Calculations on Ta2Zn intermetallic [Fmmm] (uniaxially strained by -1% along [010]) with WC yield a density of electronic states g(E) within roughly 0.2 eV on either side of the Fermi level of 0.811 states/eV per atom and an average Fermi velocity of 4.416 10⁵ m/s.

Calculations on the iron cobalt germanide Fe2CoGe [P4/mmm] with optPBE-vdW yield a density of electronic states g(E) within roughly 0.2 eV on either side of the Fermi level of 0.887 states/eV per atom, an average Fermi velocity of 1.911 10⁵ m/s, a spin polarisation in the vicinity of the Fermi level of -68.16 %, a maximum site-projected spin moment of 2.291 μ_B, an E_MCA (positive: easy axis, negative: easy plane) of 0.030 meV atom⁻¹ and a MAE density (easy axis if positive) of 0.397 MJ/m³.

With PBEsol, we obtain for the lead tungsten fluoride PbWF6 [R-3] a density of electronic states g(E) within roughly 0.2 eV on either side of the Fermi level of 1.772 states/eV per atom.

Calculations on ScCuGa2 intermetallic [Cmcm] with HSE12 yield a density of electronic states g(E) within roughly 0.2 eV on either side of the Fermi level of 0.292 states/eV per atom.

With r²SCAN, we obtain for CsCuAs [C2/m] (-1.5% biaxial strain in the (100) plane, other dimensions held) a density of electronic states g(E) within roughly 0.2 eV on either side of the Fermi level of 0.612 states/eV per atom.

With optB88-vdW, we obtain for Hf3NbCN2 [Imm2] (-0.5% uniaxial strain along [001]) a density of electronic states g(E) within roughly 0.2 eV on either side of the Fermi level of 0.456 states/eV per atom.

Calculations on PtNi2 intermetallic [P-3m1] with WC yield a density of electronic states g(E) within roughly 0.2 eV on either side of the Fermi level of 1.563 states/eV per atom, an average Fermi velocity of 2.879 10⁵ m/s, a spin polarisation in the vicinity of the Fermi level of -75.90 % and a maximum site-projected spin moment of 0.765 μ_B.

Calculations on the strontium rhodium nickel phosphide Sr2Rh4NiP3 [P-4m2] (ε_biax = -1% in the (100) plane) with PBEsol yield a density of electronic states g(E) within roughly 0.2 eV on either side of the Fermi level of 0.730 states/eV per atom, a spin polarisation in the vicinity of the Fermi level of 0.08 %, a maximum site-projected spin moment of 0.203 μ_B, an E(ε) − E(0) of 2.302 meV atom⁻¹ and a mean biaxial stress (tension positive) of -2.186 GPa.

Calculations on HfMo2Se4Te2 [Cm] with rVV10 yield a density of electronic states g(E) within roughly 0.2 eV on either side of the Fermi level of 0.492 states/eV per atom.

With r²SCAN, we obtain for La3CoGa5 intermetallic [P-62m] a density of electronic states g(E) within roughly 0.2 eV on either side of the Fermi level of 0.602 states/eV per atom.

With r²SCAN, we obtain for Ga3AlN2Sb2 [Pm] a density of electronic states g(E) within roughly 0.2 eV on either side of the Fermi level of 0.152 states/eV per atom.

With r²SCAN, we obtain for InZr4TiN4 [Cm] a density of electronic states g(E) within roughly 0.2 eV on either side of the Fermi level of 0.379 states/eV per atom.

With PBEsol, we obtain for Nb5Ni intermetallic [Cmmm] (uniaxially strained by -1% along [001]) a density of electronic states g(E) within roughly 0.2 eV on either side of the Fermi level of 0.988 states/eV per atom, an E(ε) − E(0) of 1.082 meV atom⁻¹ and a uniaxial stress σ (positive in tension) of -1.826 GPa.

Calculations on the platinum vanadium germanide PtV2Ge4 [R-3m] with HISS yield a density of electronic states g(E) within roughly 0.2 eV on either side of the Fermi level of 0.204 states/eV per atom, a spin polarisation in the vicinity of the Fermi level of 2.68 % and a maximum site-projected spin moment of 2.443 μ_B.

With r²SCAN, we obtain for Ca2Ir3Pb intermetallic [R-3m] a density of electronic states g(E) within roughly 0.2 eV on either side of the Fermi level of 0.833 states/eV per atom.

With PBEsol, we obtain for WO2 [Fm-3m] a density of electronic states g(E) within roughly 0.2 eV on either side of the Fermi level of 1.419 states/eV per atom, an average Fermi velocity of 2.094 10⁵ m/s, an isotropic shear modulus μ (Hill approximation) of 45.57 GPa, a VRH Young's modulus of 130.7 GPa, a C11 of 351.4 GPa and a C12 of 316.1 GPa.

With r²SCAN, we obtain for the tantalum niobium palladium silicide TaNb3Pd2Si4 [Cm] a density of electronic states g(E) within roughly 0.2 eV on either side of the Fermi level of 0.287 states/eV per atom.

Calculations on Rh4Ga3Ge [R3] with PBEsol yield a density of electronic states g(E) within roughly 0.2 eV on either side of the Fermi level of 0.555 states/eV per atom.

With PBEsol, we obtain for Ag2Rh5 intermetallic [I4/mmm] a density of electronic states g(E) within roughly 0.2 eV on either side of the Fermi level of 1.148 states/eV per atom, an isotropic shear modulus μ (Hill approximation) of 101.4 GPa, a VRH Young's modulus of 263.2 GPa, a C11 of 414.2 GPa, a C12 of 106.0 GPa and a C13 of 157.2 GPa.

Calculations on IrCo4Ni intermetallic [P3m1] with PBEsol yield a density of electronic states g(E) within roughly 0.2 eV on either side of the Fermi level of 1.167 states/eV per atom, a spin polarisation in the vicinity of the Fermi level of -27.50 %, a maximum site-projected spin moment of 1.681 μ_B and an orbital contribution to the magnetic moment of the most magnetic element of 0.083 μ_B.

With HSE06, we obtain for D019 WCo3 [P63/mmc] (ε_biax = -2.4% in the (0001) plane) a density of electronic states g(E) within roughly 0.2 eV on either side of the Fermi level of 0.195 states/eV per atom, a spin polarisation in the vicinity of the Fermi level of -24.12 % and a maximum site-projected spin moment of 1.135 μ_B.

Calculations on SrPdAl [P-62m] (on the lattice of SrPdIn) with PBEsol yield a density of electronic states g(E) within roughly 0.2 eV on either side of the Fermi level of 0.582 states/eV per atom.

With HSE06, we obtain for Sr2MgAl3 intermetallic [Cm] a density of electronic states g(E) within roughly 0.2 eV on either side of the Fermi level of 0.377 states/eV per atom.

With r²SCAN, we obtain for the vanadium molybdenum silicide VMo5Si2 [P-4m2] (in the unit cell of VMo5Ge2) a density of electronic states g(E) within roughly 0.2 eV on either side of the Fermi level of 0.487 states/eV per atom.